Calculated properties

Within r2SCAN+rVV10, a surface Zr atom (bonded to 6 O and H; 1.6 Å below the adsorbate-free surface's top heavy atom; one of 2 alike) beside intact adsorbed SiH4 on hydroxylated (-111) face of monoclinic-phase ZrO2 bearing 4.5 bridging OH groups per square nanometer (coverage 0.75 per nm²) (remark: a bond of the surface opens) is found to have a shortest Zr–O bond length of 2.03 Å, a longest Zr-O bond distance of 2.29 Å and a Zr-H bond distance of 2.22 Å.